DFT results

Q: What does HSE06 give for Ta-site Sc in ferroelectric lithium tantalate in R3c, rhombohedral (remark: this charge state isn't settled)?
A: The nearest-neighbour distance dNN of Sc (neighbour: O), charge -2 is 2.03 Å and the off-centre displacement of the Sc atom at charge -2 is 0.02 Å.

Q: What does r2SCAN give for Sc on Sr's site in cubic SrTiO3 in Pm-3m?
A: The nearest-neighbour distance dNN of Sc (neighbour: O), charge +1 is 2.09 Å and the off-centre displacement of the Sc atom at charge +1 is 0.74 Å.